## 3C-gallium(III) phosphide, N replacing P next to Si replacing Ga, charge 0, spin 1/2, about Cs symmetry, nucleus: Ga with 4 P at 2.35 to 2.42 Å, 4.08 Å from the atom with the most spin
hybrid DFT (HSE06) results
remark: probably depends on the cell's size; rough, as it's sensitive to the k-mesh; the isotropic part lacks core polarization
smallest-magnitude principal value of the ⁶⁹Ga hyperfine tensor: 79.0 MHz
gallium-69 hyperfine parameter along the principal axis of second-strongest coupling: 80.1 MHz
⁶⁹Ga A-tensor eigenvalue of largest magnitude: 87.9 MHz

## alpha-gallium(III) nitride, Ca replacing Ga next to a N monovacancy, charge +1, spin 1/2, about Cs symmetry, nucleus: Ga with 4 N at 1.93 to 1.99 Å, 3.04 Å from the atom with the most spin, mean of 2 alike
hybrid DFT (HSE06) results
remark: rough, as it's sensitive to the k-mesh; the isotropic part lacks core polarization
smallest-magnitude principal value of the ⁶⁹Ga hyperfine tensor: 27.7 MHz
gallium-69 hyperfine parameter along the principal axis of second-strongest coupling: 28.0 MHz
⁶⁹Ga A-tensor eigenvalue of largest magnitude: 33.0 MHz

## rock-salt magnesia, Ga replacing Mg next to Ti replacing Mg, charge 0, spin 1/2, about C2v symmetry, nucleus: Ga with 4 O at 2.08 to 2.24 Å, part of the defect, 2.62 Å from the atom with the most spin
hybrid DFT (HSE06) results
remark: this charge is never the stable one; the isotropic part lacks core polarization
smallest-magnitude principal value of the ⁶⁹Ga hyperfine tensor: -1549 MHz
gallium-69 hyperfine parameter along the principal axis of second-strongest coupling: -1556 MHz
⁶⁹Ga A-tensor eigenvalue of largest magnitude: -1561 MHz

## zinc-blende GaAs [F-43m], O on As's site next to Si on Ga's site, charge +1, spin 1/2, about C1 symmetry, nucleus: Ga with 4 As at 2.45 to 2.47 Å, 4.09 Å from the atom with the most spin
hybrid DFT (HSE06) results
remark: this charge is never the stable one; the isotropic part lacks core polarization
smallest-magnitude principal value of the ⁶⁹Ga hyperfine tensor: 101 MHz
gallium-69 hyperfine parameter along the principal axis of second-strongest coupling: 102 MHz
⁶⁹Ga A-tensor eigenvalue of largest magnitude: 116 MHz

## β-gallia [C2/m], C in an interstitial position, charge +1, spin 1/2, about C1 symmetry, nucleus: Ga with 6 O at 1.92 to 2.07 Å, 2.68 Å from the atom with the most spin
hybrid DFT (HSE06) results
remark: this charge is never the stable one; the isotropic part lacks core polarization
smallest-magnitude principal value of the ⁶⁹Ga hyperfine tensor: 190 MHz
gallium-69 hyperfine parameter along the principal axis of second-strongest coupling: 190 MHz
⁶⁹Ga A-tensor eigenvalue of largest magnitude: 207 MHz

## zinc-blende indium(III) phosphide [F-43m], Ga replacing P, charge +3, spin 1/2, about Cs symmetry, nucleus: Ga with 1 P at 2.67 Å and 3 In at 2.78 to 3.02 Å, part of the defect and with the most spin
hybrid DFT (HSE06) results
remark: this charge is never the stable one; the isotropic part lacks core polarization
smallest-magnitude principal value of the ⁶⁹Ga hyperfine tensor: -107 MHz
gallium-69 hyperfine parameter along the principal axis of second-strongest coupling: -355 MHz
⁶⁹Ga A-tensor eigenvalue of largest magnitude: -371 MHz

## wurtzite AlN [P63mc], Ga on Al's site next to Zn on Al's site, charge +1, spin 1, about Cs symmetry, nucleus: Ga with 4 N at 1.92 to 1.98 Å, part of the defect, 4.93 Å from the atom with the most spin
hybrid DFT (HSE06) results
remark: the isotropic part lacks core polarization
smallest-magnitude principal value of the ⁶⁹Ga hyperfine tensor: -39.8 MHz
gallium-69 hyperfine parameter along the principal axis of second-strongest coupling: -43.3 MHz
⁶⁹Ga A-tensor eigenvalue of largest magnitude: -44.2 MHz

## monoclinic InGaZnO4 (IGZO) [P2/m], Re replacing Ga, Ga and Zn ordered in rows, charge +2, spin 1, about Cs symmetry, nucleus: Ga with 4 O at 1.85 to 1.91 Å, 3.26 Å from the atom with the most spin
hybrid DFT (HSE06) results
remark: the isotropic part lacks core polarization
smallest-magnitude principal value of the ⁶⁹Ga hyperfine tensor: 38.5 MHz
gallium-69 hyperfine parameter along the principal axis of second-strongest coupling: 38.8 MHz
⁶⁹Ga A-tensor eigenvalue of largest magnitude: 44.0 MHz